| compound | space group | case | method | remark | isotropic ²⁷Al HFCC [MHz] | ²⁷Al dipolar hyperfine coupling b (A∥ = a_iso + 2b) [MHz] |
|---|---|---|---|---|---|---|
| wurtzite AlN | P63mc | Li on Al's site, charge +1, spin 3/2, about C3v symmetry, nucleus: Al with 4 N at 1.87 to 1.91 Å, 3.14 Å from the atom with the most spin, mean of 3 alike | HSE06 hybrid DFT | the isotropic part lacks core polarization | -2.26 | 0.34 |